Simulation summary

Li2Mg2BiAs in Pmm2, orthorhombic, 3 + 3 superlattice by r2SCAN+rVV10 (remark: doubtful: it includes the strain energy of another functional's geometry) => formation enthalpy -0.6 eV per atom
La2MnCoSiGe in Pm, monoclinic, 2 + 2 superlattice by DFT (PBEsol) => formation enthalpy -0.6 eV per atom
Sc2GaN3 in I4/mmm, tetragonal by DFT (PBE) (remark: doubtful: it includes the strain energy of another functional's geometry) => formation enthalpy -1.2 eV per atom
Zr3Nb3Hg2 in R-3, rhombohedral, 2 + 2 superlattice by SevenNet-0 (machine-learned potential) => formation enthalpy 0.0 eV per atom
CuAgGa2O4 in P3m1, trigonal, 2 + 2 superlattice by MACE-MPA-0 (machine-learned potential) => formation enthalpy -1.1 eV per atom
TiSiGe2 in P-4m2, 2 + 2 superlattice by DFT-LDA (remark: doubtful: it includes the strain energy of another functional's geometry) => formation enthalpy 0.3 eV per atom
ordered Zr0.5Ti0.5SiN2O in P1, triclinic, 2 + 2 superlattice by WC => formation enthalpy -1.9 eV per atom
VSnSe2S2 in P3m1, trigonal, 2 + 2 superlattice by PBE+D3(BJ) => formation enthalpy -0.6 eV per atom
KTlPb2I6 in C2/m, monoclinic, 2 + 2 superlattice by r2SCAN meta-GGA => formation enthalpy -1.1 eV per atom
K2PtS2 in Immm, orthorhombic by r2SCAN meta-GGA (remark: doubtful: it includes the strain energy of another functional's geometry) => formation enthalpy -1.1 eV per atom
PrSbTe in P4/nmm, tetragonal by DFT (PBEsol) => formation enthalpy -1.2 eV per atom
ordered In0.5Al0.5N in P3m1, trigonal by DFT (PBE) => formation enthalpy -0.5 eV per atom
TiTaWVC2 in Pm, monoclinic, 2 + 2 superlattice by r2SCAN meta-GGA => formation enthalpy -0.6 eV per atom
ordered SnS0.5Se0.5Te in P3m1, trigonal by DFT (PBEsol) (remark: doubtful: it includes the strain energy of another functional's geometry) => formation enthalpy -0.1 eV per atom
PdRuNi2Ge2Si2 in Pm, monoclinic, 1 + 1 superlattice by MACE-MPA-0 (machine-learned potential) => formation enthalpy -0.4 eV per atom
CdHgSSe in P2221, 1 + 1 superlattice by PET-MAD-S 1.6 (machine-learned potential) => formation enthalpy -0.5 eV per atom